An O atom (neighbours Ga at 1.84 Å (which has 4 O), Zn at 1.91 Å (4 O), Ga at 1.94 Å (5 O)) in amorphous oxide of Ga and Zn in the atomic ratio 1:2 (defect-free, quenched sample 4, 1 eV broadening, energy scale calibrated to ZnO's measured peak) was studied in r²SCAN with half a core hole (remark: not checked against measurements; a learned potential made the glass), where its peak cross-section of the O K-edge absorption (1st of 2 peaks) equals 0.98 Mb and its peak cross-section of the O K-edge absorption (2nd of 2 peaks) equals 0.92 Mb.

An O atom (of a hydroxyl; neighbours Ga at 2.09 Å (which has 5 O), In at 2.23 Å (5 O), In at 2.35 Å (6 O); H at 1.007 Å; 1.01 Å from the defect) at interstitial H (charge +1; as a hydroxyl; nearest metals Ga at 2.3 Å, In at 2.4 Å, In at 2.6 Å, Ga at 2.7 Å and In at 2.9 Å) in amorphous oxide of In and Ga in the atomic ratio 1:2 (1 eV broadening, energy scale calibrated to ZnO's measured peak) was studied in r²SCAN with a full core hole (remark: not checked against measurements; a learned potential made the glass), where its peak cross-section of the O K-edge absorption (1st of 3 peaks) equals 0.80 Mb, its peak cross-section of the O K-edge absorption (2nd of 3 peaks) equals 0.78 Mb and its peak cross-section of the O K-edge absorption (3rd of 3 peaks) equals 1.28 Mb.

An O atom (neighbours Ga at 1.81 Å (which has 4 O), In at 2.09 Å (5 O), In at 2.15 Å (5 O), Zn at 2.37 Å (5 O)) in a-InGaZnO$_4$ at a low density of 5.53 g/cm³ (defect-free, quenched sample 8, 1 eV broadening, energy scale calibrated to ZnO's measured peak) was studied in r²SCAN with half a core hole (remark: not checked against measurements; a learned potential made the glass), where its peak cross-section of the O K-edge absorption (1st of 3 peaks) equals 0.71 Mb, its peak cross-section of the O K-edge absorption (2nd of 3 peaks) equals 1.02 Mb and its peak cross-section of the O K-edge absorption (3rd of 3 peaks) equals 1.03 Mb.

Within LAK with a full core hole on r²SCAN geometries, an O atom (neighbours Ga at 1.81 Å (which has 4 O), Ga at 1.84 Å (4 O), Ga at 1.95 Å (4 O)) in am-Ga$_2$O$_3$ (defect-free, quenched sample 7, 1 eV broadening, energy scale calibrated to ZnO's measured peak) (remark: not checked against measurements; a learned potential made the glass) is found to have a peak cross-section of the O K-edge absorption (1st of 3 peaks) of 1.05 Mb, a peak cross-section of the O K-edge absorption (2nd of 3 peaks) of 1.13 Mb and a peak cross-section of the O K-edge absorption (3rd of 3 peaks) of 0.97 Mb.